formula	space group	method	result
tetragonal thallium lanthanum titanium oxide TlLaTiO₄	P4/nmm	HSE06	theoretical least direct gap 3.35 eV; density 6.93 g/cm³; energy above competing phases 34 meV/atom
orthorhombic strontium hafnium oxide Sr₂HfO₄	Pbam	r²SCAN	theoretical least direct gap 3.96 eV
monoclinic LuO(OH)	P2₁/m	r²SCANh	theoretical least direct gap 5.37 eV; density 8.37 g/cm³; energy above competing phases -19 meV/atom
K2H2F3(HF2)	C2	HSE06	theoretical least direct gap 8.86 eV